First-principles data

Within PBE0-D3(BJ)//ωB97X-D3(BJ), the gas-phase dissociative ionization e⁻ + tBuCHO → tBu⁺ + HCO + 2 e⁻ (parent molecule: 2,2-dimethylpropanal) is found to have a thermodynamic threshold (T = 0 K) of 10.00 eV. the gas-phase dissociative ionization e⁻ + SeH(OtBu) → SeH⁺ + OtBu + 2 e⁻ was studied in ωB97M-V//ωB97X-D3(BJ) (remark: not checked against measurements), where its thermodynamic threshold (T = 0 K) equals 11.93 eV. the gas-phase dissociative ionization e⁻ + WHF → WH + F⁺ + 2 e⁻ was studied in B2GP-PLYP-D3(BJ)//ωB97X-D3(BJ) (remark: not checked against measurements), where its thermodynamic threshold (T = 0 K) equals 23.06 eV. Within r2SCAN-D4//ωB97X-D3(BJ), the gas-phase dissociative electron attachment e⁻ + TiCl2(OH)2 → TiCl2(OH)⁻ + OH (remark: not checked against measurements; a structure keeps a stray imaginary mode) is found to have a thermodynamic threshold (T = 0 K) of 3.39 eV. the gas-phase dissociative electron attachment e⁻ + WCl5(NEtMe) → WCl5⁻ + NEtMe was studied in B2GP-PLYP-D3(BJ)//ωB97X-D3(BJ) (remark: not checked against measurements), where its thermodynamic threshold (T = 0 K) equals -0.71 eV. the gas-phase dissociative ionization e⁻ + allyl → CH2CHCH⁺ (rearranged) + H + 2 e⁻ (parent molecule: allyl radical) was studied in r2SCAN-D4//ωB97X-D3(BJ) (remark: not checked against measurements), where its thermodynamic threshold (T = 0 K) equals 11.87 eV. Within PBE0-D3(BJ)//ωB97X-D3(BJ), the gas-phase dissociative ionization e⁻ + SnCl2Br2 → SnClBr2 + Cl⁺ + 2 e⁻ (remark: not checked against measurements) is found to have a thermodynamic threshold (T = 0 K) of 16.40 eV. Within CCSD(T)//ωB97X-D3(BJ), the gas-phase dissociative electron attachment e⁻ + PhCN → Ph + CN⁻ (parent molecule: benzonitrile) (remark: not checked against measurements) is found to have a thermodynamic threshold (T = 0 K) of 1.88 eV. the electron-induced loss of a singly charged hydrogen cation from gas-phase RuH2 leaving neutral RuH and 2 free electrons was studied in PBE0-D3(BJ)//ωB97X-D3(BJ) (remark: not checked against measurements), where its thermodynamic threshold (T = 0 K) equals 16.14 eV. the gas-phase ion-pair dissociation e⁻ + IrCl2(NH2) → IrCl(NH2)⁺ + Cl⁻ + e⁻ was studied in r2SCAN-D4//ωB97X-D3(BJ) (remark: not checked against measurements), where its thermodynamic threshold (T = 0 K) equals 8.33 eV. the gas-phase dissociative electron attachment e⁻ + CuCl(CNMe) → Cu(CNMe) + Cl⁻ (CNMe: methyl isocyanide) was studied in CCSD(T)//ωB97X-D3(BJ) (remark: not checked against measurements), where its thermodynamic threshold (T = 0 K) equals 1.82 eV. the gas-phase dissociative electron attachment e⁻ + Ni(OH)(Me-amd) → Ni(OH)⁻ + Me-amd (Me-amd: N,N'-dimethylacetamidinato) was studied in ωB97M-V//ωB97X-D3(BJ) (remark: not checked against measurements; a ground state's spin is unsure), where its thermodynamic threshold (T = 0 K) equals 2.65 eV. Within PBE0-D3(BJ)//ωB97X-D3(BJ), the gas-phase dissociative ionization e⁻ + In(CH2tBu)Cl2 → InCl2 + CH2tBu⁺ (rearranged) + 2 e⁻ (remark: not checked against measurements) is found to have a thermodynamic threshold (T = 0 K) of 8.96 eV. the gas-phase dissociative ionization e⁻ + WF5(NHtBu) → WF4(NHtBu)⁺ + F + 2 e⁻ was studied in PBE0-D3(BJ)//ωB97X-D3(BJ) (remark: not checked against measurements), where its thermodynamic threshold (T = 0 K) equals 12.05 eV. the gas-phase ion-pair formation e⁻ + RhCp(CO)(PF3) → Rh(CO)(PF3)⁺ + Cp⁻ + e⁻ was studied in B2GP-PLYP-D3(BJ)//ωB97X-D3(BJ) (remark: not checked against measurements), where its thermodynamic threshold (T = 0 K) equals 10.07 eV. the gas-phase dissociative electron attachment e⁻ + VO(OiPr) → VO⁻ + OiPr was studied in ωB97M-V//ωB97X-D3(BJ) (remark: not checked against measurements), where its thermodynamic threshold (T = 0 K) equals 2.95 eV. the gas-phase electron-impact dissociative ionization RhH(PF3)4 + e⁻ → PF3⁺ + RhH(PF3)3 + 2e⁻ was studied in B2GP-PLYP-D3(BJ)//ωB97X-D3(BJ) (remark: not checked against measurements), where its thermodynamic threshold (T = 0 K) equals 12.79 eV. Within r2SCAN-D4//ωB97X-D3(BJ), the gas-phase dissociative electron attachment e⁻ + Al(CF3)3 → Al(CF3)2 + CF3⁻ (remark: not checked against measurements) is found to have a thermodynamic threshold (T = 0 K) of 1.39 eV. Within PBE0-D3(BJ)//ωB97X-D3(BJ), the gas-phase dissociative ionization e⁻ + TaCl5(NHMe2) → TaCl5⁺ + HNMe2 + 2 e⁻ (remark: not checked against measurements) is found to have a thermodynamic threshold (T = 0 K) of 11.42 eV. Within r2SCAN-D4//ωB97X-D3(BJ), the gas-phase dissociative electron attachment e⁻ + SiMe2(NCO) → SiMe(NCO) + CH3⁻ (remark: not checked against measurements) is found to have a thermodynamic threshold (T = 0 K) of 2.65 eV. electron-attachment-induced dissociation of gaseous RuF into Ru⁻ and a neutral fluorine atom was studied in r2SCAN-D4//ωB97X-D3(BJ) (remark: not checked against measurements; includes a large, rough spin-orbit shift; an atom's spin-orbit lowering may be too small), where its thermodynamic threshold (T = 0 K) equals 3.54 eV. Within r2SCAN-D4//ωB97X-D3(BJ), the gas-phase dissociative electron attachment e⁻ + GaH(NMe2)2 → Ga(NMe2)2⁻ + H (remark: not checked against measurements) is found to have a thermodynamic threshold (T = 0 K) of 1.77 eV. the gas-phase dissociative electron attachment e⁻ + MoH2F → MoHF⁻ + H was studied in r2SCAN-D4//ωB97X-D3(BJ) (remark: not checked against measurements), where its thermodynamic threshold (T = 0 K) equals 1.34 eV. Within CCSD(T)//ωB97X-D3(BJ), the gas-phase dissociative electron attachment e⁻ + SiHMeCl → SiHMe⁻ + Cl (remark: not checked against measurements) is found to have a thermodynamic threshold (T = 0 K) of 2.98 eV. Within CCSD(T)//ωB97X-D3(BJ), the dissociative attachment process e + SiH2Cl2 → Cl + SiH2Cl⁻ in the gas phase (remark: not checked against measurements) is found to have a thermodynamic threshold (T = 0 K) of 2.86 eV. the electron-induced loss of a singly charged fluorine cation from gas-phase GeF3 leaving neutral GeF2 and 2 free electrons was studied in B2GP-PLYP-D3(BJ)//ωB97X-D3(BJ) (remark: not checked against measurements), where its thermodynamic threshold (T = 0 K) equals 20.22 eV. the gas-phase ion-pair dissociation e⁻ + WOI2 → WOI⁺ + I⁻ + e⁻ was studied in B2GP-PLYP-D3(BJ)//ωB97X-D3(BJ) (remark: not checked against measurements), where its thermodynamic threshold (T = 0 K) equals 8.66 eV. Within B2GP-PLYP-D3(BJ)//ωB97X-D3(BJ), the gas-phase ion-pair dissociation e⁻ + SiCl3(SH) → SiCl2(SH)⁺ + Cl⁻ + e⁻ (remark: not checked against measurements) is found to have a thermodynamic threshold (T = 0 K) of 8.40 eV. Within r2SCAN-D4//ωB97X-D3(BJ), electron ionization of gaseous LuBr with loss of a neutral bromine atom to leave Lu⁺ + 2e⁻ (remark: not checked against measurements; includes a large, rough spin-orbit shift) is found to have a thermodynamic threshold (T = 0 K) of 10.67 eV. Within CCSD(T)//ωB97X-D3(BJ), the gas-phase dissociative ionization e⁻ + BCl2(NEtMe) → BCl(NEtMe)⁺ + Cl + 2 e⁻ (remark: not checked against measurements) is found to have a thermodynamic threshold (T = 0 K) of 11.42 eV. the gas-phase ion-pair formation e⁻ + SnCl4 → SnCl3⁺ + Cl⁻ + e⁻ was studied in r2SCAN-D4//ωB97X-D3(BJ) (remark: not checked against measurements), where its thermodynamic threshold (T = 0 K) equals 8.67 eV. the gas-phase dissociative ionization e⁻ + Nb(NtBu)F2 → NbF2 + NtBu⁺ (rearranged) + 2 e⁻ was studied in ωB97M-V//ωB97X-D3(BJ) (remark: not checked against measurements), where its thermodynamic threshold (T = 0 K) equals 11.09 eV.